DFT results

According to DD-r²SCAN, interstitial Zr in cubic boron arsenide (in the lowest form on its migration path) (remark: not checked against measurements) has a relaxation volume of the defect with charge 0 of 29.5 Å³.